| Crystal | Theory | Remark | Result |
|---|---|---|---|
| amorphous In2O3–SnO2–ZnO (52.7 mol% In2O3, 32.1 mol% SnO2, 15.3 mol% ZnO) | r2SCAN+rVV10 | a learned potential made the glass | density 6.725 g/cm³; elastic modulus (E) 104 GPa; average cation coordination number 5.53; mean bond length 2.125 Å; formation energy -1.75 eV per atom |
| amorphous (SiO2)0.734(Al2O3)0.19(La2O3)0.076 | r2SCAN+rVV10 | a learned potential made the glass | density 2.995 g/cm³; elastic modulus (E) 76.2 GPa; average cation coordination number 4.44; mean bond length 1.843 Å; formation energy -3.13 eV per atom |
| amorphous Si58Mg29Y13 oxide | r2SCAN+rVV10 | a learned potential made the glass | density 3.043 g/cm³; elastic modulus (E) 87.9 GPa; average cation coordination number 4.58; mean bond length 1.879 Å; formation energy -3.10 eV per atom |
| AlLaSiOx glass (Al:La:Si = 38:38:24) | a learned potential | - | density 4.263 g/cm³; number of atoms per unit volume 70.28 atoms/nm³; average cation coordination number 5.285 |
| amorphous Si0.77Al0.23O0.45N0.957 | r2SCAN+rVV10 | a learned potential made the glass | density 3.017 g/cm³; elastic modulus (E) 213 GPa; average cation coordination number 4.04; mean bond length 1.748 Å; formation energy -1.67 eV per atom |
| amorphous (TiO2)0.844(Nb2O5)0.156 | r2SCAN+rVV10 | a learned potential made the glass | density 4.101 g/cm³; elastic modulus (E) 106 GPa; average cation coordination number 5.62; mean bond length 1.951 Å; formation energy -3.16 eV per atom |
| amorphous (SiO2)0.811(ZrO2)0.108(Al2O3)0.049(B2O3)0.032 | r2SCAN+rVV10 | a learned potential made the glass | density 2.453 g/cm³; elastic modulus (E) 60.5 GPa; average cation coordination number 4.05; mean bond length 1.669 Å; formation energy -3.00 eV per atom |
| Co56W11B33 glass (at.%) | DFT-r2SCAN | a learned potential made the glass | density 9.916 g/cm³; average coordination number 11.7; mean bond length 2.376 Å; formation energy 0.00522 eV per atom |
| amorphous Ge49In15Te36 | r2SCAN+rVV10 | a learned potential made the glass | density 5.634 g/cm³; elastic modulus (E) 40.8 GPa; average coordination number 3.42; mean bond length 2.680 Å; formation energy -0.00654 eV per atom |
| amorphous (Ta2O5)0.308(Nb2O5)0.231(TiO2)0.462 | r2SCAN+rVV10 | a learned potential made the glass | density 5.660 g/cm³; elastic modulus (E) 100 GPa; average cation coordination number 5.78; mean bond length 1.967 Å; formation energy -3.04 eV per atom |
| amorphous (Al2O3)0.282(HfO2)0.436(ZrO2)0.154(SiO2)0.128 | r2SCAN+rVV10 | a learned potential made the glass | density 5.791 g/cm³; elastic modulus (E) 136 GPa; average cation coordination number 5.37; mean bond length 1.964 Å; formation energy -3.42 eV per atom |
| amorphous (SiO2)0.571(Al2O3)0.214(P2O5)0.214 | r2SCAN+rVV10 | a learned potential made the glass | density 2.465 g/cm³; elastic modulus (E) 74.1 GPa; average cation coordination number 4.07; mean bond length 1.639 Å; formation energy -2.83 eV per atom |